DFT results

Calculations on ordered Cd₀.₆Mg₀.₄S₀.₂Te₀.₈ (space group Imm2) with DFT (PBEsol) yield a transverse sound velocity vt of the polycrystalline aggregate of 1.651 km/s and a ΘD (elastic) of 174.8 K.